{"compound": "Fe at the Σ3 (111)[1-10] symmetric tilt grain boundary in bcc Mo", "system": "most stable site, one solute atom per 0.69 nm²", "method": "r2SCAN", "shortest Fe-Mo distance from the solute [Å]": 2.38, "Bader charge of the Fe solute [e]": -0.41, "Hirshfeld magnetic moment of the Fe solute [μB]": 2.05, "Voronoi volume of the Fe solute [Å³]": 14.3}